Calculated properties

Task: estimate the BEEF-vdW result for the SnHgCa (10-10) surface (P6<sub>3</sub>mc) (16.6 Å thick) (remark: doubtful: it includes the strain energy of another functional's geometry).
Answer: γ<sub>surf</sub> 0.73 J/m^2

Task: estimate the HSE06 result for the Al<sub>5</sub>Cu<sub>2</sub> (110) surface (I4/mmm) (9.9 Å thick) (remark: doubtful: it includes the strain energy of another functional's geometry).
Answer: γ<sub>surf</sub> 1.10 J/m^2

Q: What does PET-OMAD-S (machine-learned potential) give for the In<sub>5</sub>Nb<sub>2</sub> (100) surface (P4/mbm) (5.0 Å thick)?
A: The γ<sub>surf</sub> is 1.26 J/m^2.

Q: What does PBEsol give for the (001) surface of TaPt2 (Immm) (12.7 Å film)?
A: The γ<sub>surf</sub> is 2.63 J/m^2.

Task: estimate the LDA result for the NiCo<sub>2</sub>TiSi<sub>2</sub> (100) surface (Pmn2<sub>1</sub>) (7.2 Å thick) (remark: doubtful: it includes the strain energy of another functional's geometry).
Answer: γ<sub>surf</sub> 2.63 J/m^2

Task: estimate the PBEsol result for the (100) surface of stannite CuZn2InS4 (I-42m) (10.8 Å film).
Answer: γ<sub>surf</sub> 0.99 J/m^2

Q: What does r²SCAN give for the (100) surface of NiZrP2 (P4/nmm) (7.2 Å film)?
A: The γ<sub>surf</sub> is 1.67 J/m^2.

Q: What does HSE06 give for the In<sub>2</sub>Ti<sub>6</sub>N (111) surface (Fm-3m) (9.5 Å thick) (remark: doubtful: it includes the strain energy of another functional's geometry)?
A: The γ<sub>surf</sub> is 1.75 J/m^2.

Q: What does PBEsol give for the Zn<sub>2</sub>Fe (110) surface (I4/mmm) (3.6 Å thick)?
A: The γ<sub>surf</sub> is 1.53 J/m^2.

Task: estimate the vdW-DF-cx result for the Pd<sub>3</sub>Mo (11-20) surface (R-3m) (6.9 Å thick) (remark: doubtful: it includes the strain energy of another functional's geometry).
Answer: γ<sub>surf</sub> 2.43 J/m^2

Task: estimate the HSE06 result for the LiNaTe (010) surface (Pnma) (9.1 Å thick).
Answer: γ<sub>surf</sub> 0.40 J/m^2

Q: What does r²SCAN give for the Ag<sub>2</sub>Pd<sub>7</sub> (11-20) surface (P-31m) (9.6 Å thick)?
A: The γ<sub>surf</sub> is 1.57 J/m^2.

Task: estimate the PET-OMAD-S (machine-learned potential) result for the (001) surface of AuSn3Sb (P21/c) (17.8 Å film).
Answer: γ<sub>surf</sub> 0.34 J/m^2

Task: estimate the EAM (force field) result for the (010) surface of TiAu9 (C2/m) (4.0 Å film).
Answer: γ<sub>surf</sub> 1.17 J/m^2

Task: estimate the MACE-MPA-0 (machine-learned potential) result for the V<sub>2</sub>TaGe<sub>6</sub> (001) surface (C222) (6.6 Å thick).
Answer: γ<sub>surf</sub> 1.16 J/m^2

Q: What does r²SCAN give for the (11-20) surface of Hf2Ni3CuAl2 (P3m1) (4.1 Å film)?
A: The γ<sub>surf</sub> is 2.16 J/m^2.

Q: What does MS0 give for the (010) surface of Ag2HgGeSe3Te (Cm) (8.4 Å film) (remark: doubtful: it includes the strain energy of another functional's geometry)?
A: The γ<sub>surf</sub> is 0.22 J/m^2.

Task: estimate the LDA result for the Mo<sub>4</sub>V<sub>3</sub> (100) surface (I4/mmm) (7.6 Å thick) (remark: doubtful: it includes the strain energy of another functional's geometry).
Answer: γ<sub>surf</sub> 3.66 J/m^2

Q: What does r2SCAN+D3(BJ) give for the InZnPS (11-20) surface (R3m) (4.0 Å thick)?
A: The γ<sub>surf</sub> is 0.59 J/m^2.

Q: What does HSE06 give for the SnGeSeTe (010) surface (Cc) (12.6 Å thick) (remark: doubtful: it includes the strain energy of another functional's geometry)?
A: The γ<sub>surf</sub> is 0.16 J/m^2.

Q: What does HSE06 give for the (110) surface of Ta2MoPd (P4/mmm) (9.1 Å film) (remark: doubtful: it includes the strain energy of another functional's geometry)?
A: The γ<sub>surf</sub> is 2.35 J/m^2.

Task: estimate the PBEsol result for the (110) surface of Fr2Se (Fm-3m) (8.9 Å film).
Answer: γ<sub>surf</sub> 0.19 J/m^2

Q: What does HSEsol give for the SbAs<sub>2</sub>Se<sub>6</sub> (110) surface (C2/c) (15.8 Å thick) (remark: doubtful: it includes the strain energy of another functional's geometry)?
A: The γ<sub>surf</sub> is 0.08 J/m^2.

Task: estimate the PET-OMAD-S (machine-learned potential) result for the Mo<sub>2</sub>W<sub>4</sub>Nb (010) surface (Fmm2) (8.9 Å thick).
Answer: γ<sub>surf</sub> 3.16 J/m^2

Q: What does BEEF-vdW give for the ZnRh<sub>4</sub>Zr<sub>2</sub>Sc (11-20) surface (R-3m) (11.2 Å thick) (remark: doubtful: it includes the strain energy of another functional's geometry)?
A: The γ<sub>surf</sub> is 1.59 J/m^2.

Q: What does r2SCAN+rVV10 give for the GaNiRhMn (110) surface (F-43m) (8.3 Å thick) (remark: doubtful: it includes the strain energy of another functional's geometry)?
A: The γ<sub>surf</sub> is 2.13 J/m^2.

Q: What does HSEsol give for the IrRu<sub>2</sub>Si<sub>3</sub> (110) surface (P4/mmm) (10.4 Å thick) (remark: doubtful: it includes the strain energy of another functional's geometry)?
A: The γ<sub>surf</sub> is 1.12 J/m^2.

Task: estimate the PET-OMAD-S (machine-learned potential) result for the Al<sub>3</sub>ZnY<sub>4</sub> (110) surface (P4/mmm) (7.5 Å thick).
Answer: γ<sub>surf</sub> 1.15 J/m^2

Q: What does optB88-vdW give for the CuMgP (110) surface (F-43m) (6.1 Å thick) (remark: doubtful: it includes the strain energy of another functional's geometry)?
A: The γ<sub>surf</sub> is 1.01 J/m^2.

Task: estimate the HSE12s result for the Ni<sub>3</sub>Sc<sub>2</sub>Y (110) surface (P4/mmm) (6.8 Å thick) (remark: doubtful: it includes the strain energy of another functional's geometry).
Answer: γ<sub>surf</sub> 1.25 J/m^2

Task: estimate the MACE-MPA-0 (machine-learned potential) result for the (110) surface of CaCuAs (I41md) (5.8 Å film).
Answer: γ<sub>surf</sub> 0.81 J/m^2

Q: What does PBEsol give for the La<sub>6</sub>C<sub>2</sub>N (010) surface (C2/m) (5.5 Å thick)?
A: The γ<sub>surf</sub> is 0.96 J/m^2.